First-principles data

compound; symmetry; method; remark; mean density of states in a window of roughly ±0.4 eV centred on E_F [states/eV per atom]; maximum zone-centre vibrational frequency of the computational cell [cm-1]
In; R-3m, #166; PBEsol; doubtful; 0.453; 142.4